DFT results

* CaZn5Al7 (Imm2): r2SCAN width of the photon-energy range with hyperbolic dispersion 0.00 eV, average interband dielectric loss factor ε″ over the 800–2500 nm band 94
* Pd₂Mg₂Ca (I4/mmm): r2SCAN width of the photon-energy range with hyperbolic dispersion 0.00 eV, average interband dielectric loss factor ε″ over the 800–2500 nm band 27
* Zn₉Pd₂Ca₃ (Immm): r2SCAN width of the photon-energy range with hyperbolic dispersion 0.00 eV, average interband dielectric loss factor ε″ over the 800–2500 nm band 49
* Ga₁₆Pt₃La₄ (P4/mmm): r2SCAN width of the photon-energy range with hyperbolic dispersion 0.00 eV, average interband dielectric loss factor ε″ over the 800–2500 nm band 38
* Ni₂Zr₃Y₂ (C2/m): r2SCAN width of the photon-energy range with hyperbolic dispersion 0.00 eV, average interband dielectric loss factor ε″ over the 800–2500 nm band 41
* Sc4Pt2In (P63/mmc): r2SCAN width of the photon-energy range with hyperbolic dispersion 0.00 eV, average interband dielectric loss factor ε″ over the 800–2500 nm band 44
* Bi₂PtSr (Cmcm): r2SCAN+rVV10 width of the photon-energy range with hyperbolic dispersion 0.00 eV, average interband dielectric loss factor ε″ over the 800–2500 nm band 31
* Pd2GaTe3 (P-3m1): r2SCAN+rVV10 width of the photon-energy range with hyperbolic dispersion 0.00 eV, average interband dielectric loss factor ε″ over the 800–2500 nm band 57
* BaCa2Rh (Cmcm): r2SCAN width of the photon-energy range with hyperbolic dispersion 0.00 eV, average interband dielectric loss factor ε″ over the 800–2500 nm band 24
* RuNiCa₂Si₂ (P4̄m2): r2SCAN width of the photon-energy range with hyperbolic dispersion 0.00 eV, average interband dielectric loss factor ε″ over the 800–2500 nm band 23
* V2PdC (P63/mmc): r2SCAN width of the photon-energy range with hyperbolic dispersion 0.00 eV, average interband dielectric loss factor ε″ over the 800–2500 nm band 45
* Sc3Zn9Al2 (Immm): r2SCAN width of the photon-energy range with hyperbolic dispersion 0.00 eV, average interband dielectric loss factor ε″ over the 800–2500 nm band 44